Computed values

Calculations on monoclinic AcCN₂F (P2₁/m) with PBEsol yield a directional harmonic mean hole mass ⟨1/m_h*⟩⁻¹ of 0.968 m₀, a G_Hill of 35.15 GPa, an aggregate Young's modulus Y (VRH) of 92.19 GPa, a ν_H of 0.311 and a longitudinal wave velocity of the polycrystalline aggregate of 4.389 km/s.
Calculations on monoclinic Y₂TaNbN₄O₂ (Pm) with WC yield a directional harmonic mean hole mass ⟨1/m_h*⟩⁻¹ of 0.912 m₀.
Calculations on rhombohedral SnHgSe₂ (R3m) with r²SCAN+D3(BJ) (remark: doubtful) yield a directional harmonic mean hole mass ⟨1/m_h*⟩⁻¹ of 1.234 m₀.
Calculations on monoclinic LaTeO₄F (C2/m) with PBEsol (remark: doubtful) yield a directional harmonic mean hole mass ⟨1/m_h*⟩⁻¹ of 4.348 m₀.
With PBEsol, we obtain for orthorhombic CsAg₂Br₂Cl (Ama2) a directional harmonic mean hole mass ⟨1/m_h*⟩⁻¹ of 1.286 m₀ and a ΔH_mix relative to CsAg₂Br₃ (Cmcm) and CsAg₂Cl₃ (Cmcm) of -0.152 meV/atom.
Calculations on W3Mo2S7Se3 (Cm) with LDA yield a directional harmonic mean hole mass ⟨1/m_h*⟩⁻¹ of 0.758 m₀.
With r2SCAN, we obtain for Ba4Se3Te (Pmmm) a directional harmonic mean hole mass ⟨1/m_h*⟩⁻¹ of 0.520 m₀, a G_Hill of 21.41 GPa, an aggregate Young's modulus Y (VRH) of 53.68 GPa, a ν_H of 0.254, a longitudinal wave velocity of the polycrystalline aggregate of 3.631 km/s and a shear sound speed (polycrystalline) of 2.086 km/s.
With r2SCAN, we obtain for tetragonal K₂TlFeO₄ (I-4) (remark: not the ground state) a directional harmonic mean hole mass ⟨1/m_h*⟩⁻¹ of 0.756 m₀, an elastic stiffness constant C11 of 113.7 GPa, an elastic stiffness constant C12 of 40.60 GPa, an elastic stiffness constant C13 of 41.43 GPa, an elastic stiffness constant C33 of 40.48 GPa and an elastic stiffness constant C44 of 22.47 GPa.
Calculations on monoclinic InGaSe₂ (C2/m) with SCAN+rVV10 yield a directional harmonic mean hole mass ⟨1/m_h*⟩⁻¹ of 0.283 m₀.
With mBEEF, we obtain for BiGaO3 (P21/c) a directional harmonic mean hole mass ⟨1/m_h*⟩⁻¹ of 2.153 m₀.
Calculations on orthorhombic Sr₂HfS₄ (Pbam) with r2SCAN yield a directional harmonic mean hole mass ⟨1/m_h*⟩⁻¹ of 0.642 m₀.
Calculations on MgCdSeTe (Cc) with r²SCAN+D3(BJ)-ATM yield a directional harmonic mean hole mass ⟨1/m_h*⟩⁻¹ of 0.398 m₀.
Calculations on trigonal AsSCl (P3m1) with HSE06+D3(BJ) yield a directional harmonic mean hole mass ⟨1/m_h*⟩⁻¹ of 0.929 m₀, a G_Hill of 17.83 GPa, an aggregate Young's modulus Y (VRH) of 45.50 GPa, an elastic stiffness constant C11 of 95.92 GPa, an elastic stiffness constant C12 of 38.18 GPa and an elastic stiffness constant C13 of 11.90 GPa.
Calculations on monoclinic Sr₄Si₃GeF₄ (Pm) with r2SCAN yield a directional harmonic mean hole mass ⟨1/m_h*⟩⁻¹ of 1.048 m₀ and a ΔH_mix relative to SrGeF (R-3m) and SrSiF (R-3m) of 2.142 meV/atom.
With rVV10, we obtain for a 2D sheet of monoclinic Pt₃SeS₅ (Cm) (1 layer) a directional harmonic mean hole mass ⟨1/m_h*⟩⁻¹ of 1.482 m₀.
With rVV10, we obtain for a sheet of In2S3 (Cm) (3 layers) (remark: doubtful) a directional harmonic mean hole mass ⟨1/m_h*⟩⁻¹ of 2.144 m₀.